Computed values

Crystal & Method & Remark & E$_{a}$ from the adsorbed reactant [eV] \\
\hline
dissociation of adsorbed cyclo[CCHCHCHCHCH] into cyclo[CCCHCHCHCH]* and H* on Ru(10$\bar{1}$5) & r²SCAN+rVV10//rev-vdW-DF2 & the same calculation in rev-vdW-DF2 missed its lab check & 0.84 \\